DFT results

When the reaction Y(MeCp)3 → C18H20Y* + H* (by C-H scission, with the H going to the surface's N; Y(MeCp)3 = tris(methylcyclopentadienyl)yttrium) on clean (100) surface of TiN (1.16 nm² cell) is calculated with r2SCAN+rVV10, the length of the H-N bond created by the reaction, measured in the product is 1.03 Å.
When the reaction [C3H4F3S]* + HfCl4 → Cl* + [C3H4F3S]HfCl3 at a full inhibitor layer of CF3C2H4SH (bound by CF3C2H4SH → C3H4SF3* + ½ H2; 6.1 per nm²), less one molecule per cell, on clean Cu(111) (1.48 nm² cell, gas at 10 Pa) is calculated with transition-state theory on r2SCAN+rVV10 (remark: not checked against measurements; from a constrained structure, not a true saddle; the reference layer relaxed to a lower form; with estimated vibrations), the E_a(from adsorbed state, 250 °C) in the Arrhenius rate law is 1.99 eV, the log10(ν / s⁻¹) of the reaction out of the adsorbed state at 250 °C is 12.7, the base-10 logarithm of the unimolecular rate constant from the adsorbed state in s⁻¹ at 250 °C is -6.5 and the log10 of the reaction probability per impingement at T = 250 °C is -19.8.